According to r2SCAN meta-GGA, ScGe (No. 63) has a r2SCAN resistivity of a square wire of width 8 nm at 300 K, including any spin-orbit correction of 16.9 μΩ·cm, a Drude relaxation time at 300 K (r2SCAN, with any spin-orbit correction) of 14.2 fs, an electrical resistivity due to phonon scattering at 77 K in the Ziman approximation, using r2SCAN with any correction for spin-orbit interaction of 2.67 μΩ·cm, a plasma energy ħω_p calculated with r2SCAN, including any SOC shift of 3.98 eV, a temperature coefficient of the phonon-limited resistivity at 300 K of 0.377 % per K and a resistivity along the most resistive direction divided by that along the least resistive (r²SCAN, any spin-orbit correction included) of 5.73.